Compound, Space group, Case, Theory, Remark, Result, measured
hexagonal close-packed Ti, -, -, r²SCAN, -, density of states within about 0.2 eV of the Fermi level 0.933 states/eV per atom; mean Fermi velocity 3.114 10⁵ m/s, -
InSc2N3, #139, on the lattice of YSc2N3, PBE, -, calculated band gap 0.62 eV, -
SrPbZrTiO6, #99, +3% uniaxial strain along [001], PBEsol, -, volume 13.4 Å³ per atom, -
ordered AlAs0.5Sb0.5, #156, -, r²SCAN, -, formation energy -0.40 eV per atom, -
Ge2Sb2Te5, Cm, -, RPBE, doubtful: it includes the strain energy of another functional's geometry, formation energy -0.06 eV per atom, "Ge2Sb2Te5 (layered tetradymite-like, P-3m1): formation enthalpy -96.16 kJ/mol (298 K, silver-saturated, extrapolated from 455-505 K, EMF of galvanic cells)"
ordered CoGe0.25Si0.75, #4, -, PBEsol, doubtful, density of states within about 0.4 eV of the Fermi level 0.370 states/eV per atom, -
HfZrTaN3, #11, -, PET-OMat-S (machine-learned potential), -, bulk modulus 267 GPa, -
ordered Hf0.5Zr0.5N, #123, "+1.6% biaxial strain in the (001) plane, other dimensions held", PW91, -, "density of states within about 0.2 eV of the Fermi level 0.333 states/eV per atom; mean Fermi velocity 9.524 10⁵ m/s; energy relative to the unstrained cell 11.34 meV/atom; mean in-plane stress, positive in tension 9.390 GPa", -